{"compound": "amorphous InGaZnO4 of low density (5.53 g/cm³)", "system": "O atom (bonded to 2 In, 1 Ga and 1 Zn; 3.91 Å from the defect) at interstitial H (charge +1; as a hydroxyl; nearest metals Zn at 2.3 Å, Zn at 2.4 Å, In at 2.5 Å, Ga at 2.7 Å and Ga at 3.4 Å)", "method": "HSE06 on r2SCAN geometries", "remark": "such values missed their lab check; a learned potential made the glass", "nuclear quadrupole coupling constant C_Q of ¹⁷O [MHz]": 3.58}